DFT results

Compound	Space group	System	Method	Result
zinc-blende ZnS	F-43m	+2% biaxial strain in the (001) plane	PBEsol+D3	E(ε) − E(0) 4.061 meV per atom; average in-plane stress (tensile positive) 1.735 GPa
AlSb	F-43m	-1.5% uniaxial strain along [110]	MACE-MPA-0 (machine-learned potential)	E(ε) − E(0) 1.459 meV per atom; σ (uniaxial, tension positive) -1.043 GPa
layered LiCoO2	R-3m	+1.5% biaxial strain in the (0001) plane, other dimensions held	PET-OMAD-S (machine-learned potential)	E(ε) − E(0) 5.199 meV per atom; average in-plane stress (tensile positive) 6.821 GPa
marcasite-type RuAs₂	Pnnm	-1% (001) biaxial strain	DFT-PBEsol	E(ε) − E(0) 4.789 meV per atom; average in-plane stress (tensile positive) -4.600 GPa
fluorite CdF₂	-	+1.5% (001) biaxial strain	DFT-PBEsol	E(ε) − E(0) 2.987 meV per atom; average in-plane stress (tensile positive) 2.916 GPa
Mg3Sb2	P-3m1	-3% biaxial strain in the (0001) plane	DFT-PBE	E(ε) − E(0) 15.68 meV per atom; average in-plane stress (tensile positive) -3.282 GPa
kotulskite (PdTe)	P6₃/mmc	under biaxial strain of +1.5% in the (0001) plane, other dimensions fixed	MACE-MPA-0 (machine-learned potential)	E(ε) − E(0) 6.007 meV per atom; average in-plane stress (tensile positive) 2.774 GPa
rutile SnO2	P42/mnm	+3% biaxial strain in the (001) plane	rigid-ion Morse (force field)	E(ε) − E(0) 25.83 meV per atom; average in-plane stress (tensile positive) 10.96 GPa
AlBN₂	P3m1	under biaxial strain of +2.4% in the (10-10) plane, other dimensions fixed	DFT-PBE	E(ε) − E(0) 17.30 meV per atom; average in-plane stress (tensile positive) 13.37 GPa
LiF	Fm-3m	+3% uniaxial strain along [001], other dimensions held	DFT-r2SCAN	E(ε) − E(0) 1.951 meV per atom; σ (uniaxial, tension positive) 3.834 GPa
fcc Ca	-	-1.5% (001) biaxial strain	PET-OMAD-S (machine-learned potential)	E(ε) − E(0) 1.056 meV per atom; average in-plane stress (tensile positive) -0.289 GPa
rocksalt TiC	-	under biaxial strain of +2.4% in the (001) plane, other dimensions fixed	MACE-MPA-0 (machine-learned potential)	E(ε) − E(0) 23.60 meV per atom; average in-plane stress (tensile positive) 14.37 GPa